Calculated properties

At the r2SCAN+U level, SrFe2O4 [R-3m] shows a formation energy from the elements of -2.06 eV atom⁻¹. At the a test of r2SCAN+U's magnetic order (no splitting calculated) level, hexagonal rubidium hexafluoromanganate(IV) shows an average altermagnetic spin splitting (HSE06) of 0.000 eV. According to HSE06 hybrid DFT, BaMg3Te4 [Ama2] has a computed energy gap of 3.10 eV. According to r2SCAN+U, trigonal FeCaLiF6 [P312] has a maximum local magnetic moment of 4.10 Bohr magnetons, a magnetisation μ_0M of 0.52 T and a ferromagnetic stabilization energy relative to the lowest competing magnetic order of 0.0 meV per magnetic atom. According to r2SCAN+U+rVV10, orthorhombic vanadium monoxide (VO) [Cmcm] has a maximum local magnetic moment of 2.13 Bohr magnetons, a magnetisation μ_0M of 0.00 T and a ferromagnetic stabilization energy relative to the lowest competing magnetic order of -442.4 meV per magnetic atom. According to DFT (PBE), orthorhombic Ni3Ti2LiSb3 [Imm2] (spin-restricted) has a formation energy from the elements of -0.61 eV atom⁻¹. According to r2SCAN meta-GGA, tetragonal Fe2BaS4 [I422] has a computed energy gap of 1.23 eV. According to r2SCAN+D4, cubic PtP4F12 [I-43m] has a lattice energy of 86.2 kJ/mol. In the lab, LiBF4 (orthorhombic) shows a formation enthalpy of -1876 kJ/mol (298.15 K). According to r2SCAN meta-GGA, monoclinic lithium tetrafluoroborate (LiBF4) [Cc] has a formation energy from the elements of -3.16 eV atom⁻¹. At the r2SCAN+U level, monoclinic MnSr4O5 [C2/m] shows a maximum local magnetic moment of 3.82 Bohr magnetons, a magnetisation μ_0M of 0.00 T and a ferromagnetic stabilization energy relative to the lowest competing magnetic order of -89 meV per magnetic atom. According to r2SCAN+U, monoclinic CoLiP3O9 [P21] (remark: the magnetic order is undecided) has a maximum local magnetic moment of 2.64 Bohr magnetons and a magnetisation μ_0M of 0.23 T. According to r2SCAN meta-GGA, tetragonal chromium(II) selenide (CrSe) [P42/mmc] has a magnetization M of 2.00 μ_B/atom.